Calculated properties

crystal	space group	system	method	remark	result
cubic BAs	-	Ni<sub>B</sub> center, q = +1, no scattering by free electrons or holes	r2SCAN + T-matrix and Boltzmann transport	this method missed its lab check on dopants that give free carriers; rough, as it's largely extrapolated to long waves; rough, as its electronic state depends on the k-points	phonon thermal conductivity at 300 K and a defect density of 1 × 10²¹ cm⁻³ 24.0 W/m-K
wurtzite BeO	P63mc	Sb on Be's site, charge +3, no free-carrier scattering, 1e20 defects/cm³, averaged over directions	r2SCAN + T-matrix and Boltzmann transport	this method missed its lab check on dopants that give free carriers; the defect's scattering is probably a little low; its structure depends on the supercell's size	phonon thermal conductivity at 300 K with defect-induced force-constant changes but no mass difference 146 W/m-K
ZnInGaO4	R3m	Be on Ga's site, ordered model, charge +1, no free-carrier scattering, 1e20 defects/cm³, averaged over directions	HSE06 (partly with r2SCAN force constants) + T-matrix and Boltzmann transport	the same calculation in r2SCAN missed its lab check on dopants that give free carriers; the defect's scattering is probably a little low; the real, disordered material conducts heat much less well	phonon thermal conductivity at 300 K with defect-induced force-constant changes but no mass difference 18.3 W/m-K
zinc-blende InAs	F-43m	Cd on In's site, charge -1, no free-carrier scattering, 1e20 defects/cm³	r2SCAN + T-matrix and Boltzmann transport	this method missed its lab check on dopants that give free carriers; the host's gap nearly or wholly closes in this functional	κ<sub>lat</sub> at 300 K with the defects modeled as pure mass disorder 24.2 W/m-K
rutile SnO2	P42/mnm	S on O's site, neutral, 1e20 defects/cm³	PBEsol (partly with r2SCAN force constants) + T-matrix and Boltzmann transport	the same calculation in r2SCAN missed its lab check	lattice thermal conductivity perpendicular to the c axis at 300 K 25.8 W/m-K; c-axis lattice thermal conductivity κ<sub>L</sub> at 300 K 37.5 W/m-K
wurtzite AlN	-	Au<sub>i</sub> center, charge state +1, free-carrier scattering neglected, directionally averaged	PBEsol (partly with r2SCAN force constants) + T-matrix and Boltzmann transport	the same calculation in r2SCAN missed its lab check on dopants that give free carriers; the defect's scattering is probably a little low; rough, as it's largely extrapolated to long waves; rough, as an atom is too loosely held to be harmonic	phonon thermal conductivity at 300 K and a defect density of 1 × 10²¹ cm⁻³ 14.6 W/m-K
wurtzite ZnO	P63mc	K on Zn's site, charge -1, no free-carrier scattering, 1e20 defects/cm³	r2SCAN + T-matrix and Boltzmann transport	this method missed its lab check on dopants that give free carriers; the defect's scattering is probably a little low	lattice thermal conductivity perpendicular to the c axis at 300 K 29.1 W/m-K; c-axis lattice thermal conductivity κ<sub>L</sub> at 300 K 32.7 W/m-K
bixbyite In2O3	Ia-3	Ru on In's site, S6-symmetric In site, charge +2, 3 unpaired electrons, no free-carrier scattering, 1e20 defects/cm³	PBEsol (partly with r2SCAN force constants) + T-matrix and Boltzmann transport	the same calculation in r2SCAN missed its lab check on dopants that give free carriers; the defect's scattering is probably a little low; leaves out scattering by the defect's spin or reorientation; the change in the bonds probably reaches beyond the atoms calculated	phonon thermal conductivity at 300 K with defect-induced force-constant changes but no mass difference 11.8 W/m-K